When Mo2As2O (R-3m) is calculated with DFT (PBEsol), the lattice constant a is 4.228 Å, the lattice constant c is 18.94 Å, the density is 6.077 g/cm³, the mean distance to the nearest neighbour is 2.109 Å and the shortest distance between two atoms is 1.886 Å.